* AlB2-type gadolinium diboride: r²SCAN mean Gd Bader volume 15.4 Å3, mean B Bader volume 11.0 Å3
* TaNb3Ru2 (space group Cmmm): r²SCAN bandwidth of hyperbolic dispersion 0.00 eV, mean ε2 over 800–2500 nm (interband only, no Drude term) 59
* Pb5(PO4)3Cl (lead chlorophosphate) (space group P63/m): r²SCAN band-gap shift per unit pressure -16.7 meV/GPa, computed slope of Eg versus the natural logarithm of volume 1.00 eV, computed aV (lowest direct gap) 0.40 eV, B 60.1 GPa
* TaCrFe4 (space group P-3m1): r²SCAN enthalpy of formation 0.08 eV atom⁻¹
* Cs2Cu(CO3)2 (space group C2/m): r²SCAN hole effective mass along [010] 1.2 m0
* LiCoPaO4 (space group Imma): r2SCAN+U volume 13.0 A^3/atom
* HfTi5N6 (space group C2/m): r²SCAN visible light transmission (VLT) through a 10 nm film 71 %, bandwidth of hyperbolic dispersion 0.00 eV, mean ε2 over 800–2500 nm (interband only, no Drude term) 12
* Cs2TiF5 (space group Pmmm): r2SCAN+U electric field gradient Vzz at Ti -7.41 ×10²¹ V/m², titanium electric field gradient (EFG) asymmetry parameter 0.80, absolute value of the nuclear quadrupole coupling constant of titanium 44.2 MHz, frequency of the uppermost Ti NQR line 8.83 MHz
* Co2Ni (space group I4/mmm): r²SCAN volume 10.7 A^3/atom
* Sr2Rh4GaSn3 (space group P-4m2): r²SCAN ε2^inter(0.5 eV) 90, ε2^inter(0.75 eV) 54, ε2^inter(1 eV) 33, ε2^inter(1.25 eV) 27, ε2^inter(1.5 eV) 19, ε2^inter(2 eV) 13
* Pd4Pt2Cu3 (space group C2/m): r²SCAN resistivity × MFP, worst axis 13.7 ×10⁻¹⁶ Ω m²
* Cs4ZnP2 (space group R-3m): r2SCAN+rVV10 Bader partial charge averaged over Cs sites 0.70 e, Bader partial charge averaged over Zn sites 0.12 e, Bader partial charge averaged over P sites -1.47 e